Task: estimate the r2SCAN+rVV10 result for CF$_2$ on a c(2×2)-Cl/Cu(100) surface with half a monolayer of Cl in the fourfold hollows (molecularly adsorbed at 0.99 per nm²) (remark: a bond of the surface opens).
Answer: min. d(C–Cu), adsorbate C to surface Cu 2.01 angstrom, min. d(C–Cl), adsorbate C to surface Cl 1.93 angstrom and largest Δd(C-F) on adsorption 0.042 angstrom

Q: What does rev-vdW-DF2 give for CH$_3$CCHNCH$_3$ adsorbed on the Al/Cu-terminated (101) surface of θ-CuAl$_2$ (remark: the surface itself rearranges)?
A: The minimum bond length from adsorbed-species carbon to surface copper is 2.03 angstrom, the minimum bond length from adsorbed-species carbon to surface aluminum is 2.10 angstrom, the minimum bond length from adsorbed-species nitrogen to surface aluminum is 1.89 angstrom, the largest C-C bond length inside the adsorbate is 1.53 angstrom and the d$_{max}$(C-N) within the adsorbate is 1.47 angstrom.